Computed values

1. V_Si near the SiO2/Si0.75Ge0.25(001) interface (Si0.75Ge0.25 pseudomorphic to Si), 2.2 angstroms inside the Si0.75Ge0.25 from interface 1, at a site with 1 Ge and 3 Si bonds: DFT (r2SCAN) (remark: one site in one model; one charge is only metastable; includes a wider rearrangement of the stack; the carrier is trapped on other atoms nearby; its rebonding leaves an atom further out short of a bond; not converged with the cell's size; the same calculation in HSE06 missed its lab check) (-1/-2) charge transition level above the VBM of Si0.75Ge0.25 0.70 eV